| compound | system | method | remark | E_TS(covered) − E_TS(clean), both relative to the gas phase [eV] |
|---|---|---|---|---|
| HCOOH* dissociation to CHOH* and O* on the PhEt-covered Ru(0001) surface (1.3 PhEt/nm²) | 1.59 nm² cell, PhEt: ethylbenzene | rev-vdW-DF2 | this method missed its lab check on clean surfaces' barriers; the clean surface's cell may differ in width | 0.01 |